Calculated properties

| crystal | system | method | remark | s contribution to the local spin moment in the PAW sphere [electrons] | p-orbital spin population in the atom's PAW sphere [electrons] | net spin of d character in the atom's projector augmented-wave sphere [electrons] |
|---|---|---|---|---|---|---|
| amorphous InGaZnO4 of low density (5.53 g/cm³) | Zn atom (neighbours O at 1.84 and 1.86 Å; nearest metal Ga at 2.56 Å; 1.8 Å from the defect) at an O vacancy (charge +1; the missing O was bonded to 2 Ga and 2 Zn; nearest metals Zn at 1.8 Å, Ga at 2.1 Å, Ga at 2.4 Å, Zn at 2.6 Å and Ga at 3.1 Å) | LAK on r²SCAN geometries | a learned potential made the glass; this form is never the stable one in HSE06 | 0.042 | 0.064 | 0.030 |